Computed values

crystal, system, functional, remark, reaction energy (electronic) [eV], ΔG at 200 °C with each gas at 1 bar [eV], ΔG at 300 °C with each gas at 1 bar [eV], ΔG at 400 °C with each gas at 1 bar [eV]
reaction Mo(N(CH3)2)4(g) + 2 SiH3N(CH3)2(g) → MoSi2(s) + 6 HN(CH3)2(g), -, RPBE//rev-vdW-DF2, "this method missed its lab check, putting depositions too far uphill", -3.44, -4.96, -5.36, -5.75
reaction Ir(acac)3(g) + 9/2 Zn(C2H5)2(g) → Ir(s) + 9/2 Zn(g) + 27/2 C2H4(g) + 6 CO(g) + 6 H2(g), acac: acetylacetonate, r2SCAN+rVV10//rev-vdW-DF2, "this method missed its lab check, putting depositions too far uphill", 22.96, 4.27, 0.88, -2.49
reaction Mo((CH3)3CN)2Cl2(g) + 4 (CH3)3CNH2(g) → Mo(s) + 6 HCN(g) + 18 CH3(g) + 2 HCl(g), -, rev-vdW-DF2, "this method missed its lab check, putting depositions too far uphill", 47.81, 28.05, 24.62, 21.21
reaction Ru(MeCp)2(g) + 10/3 HCHO(g) → Ru(s) + 6 C2H2(g) + 10/3 CO(g) + 13/3 H2(g), -, RPBE//rev-vdW-DF2, "this method missed its lab check, putting depositions too far uphill", 14.06, 6.03, 4.63, 3.22